First-principles data

formula & space group & method & remark & result \\
\hline
Ga$_{4}$Sb$_{2}$AsP & P$\bar{4}$2m & PBE+D3(BJ) & doubtful: it includes the strain energy of another functional's geometry & ΔE$_{f}$ -0.19 eV/atom \\
TaSbO$_{5}$ & Amm2 & SevenNet-l3i5 (machine-learned potential) & - & min. optical phonon freq. at Γ (imag. as negative) 35.19 cm-1 \\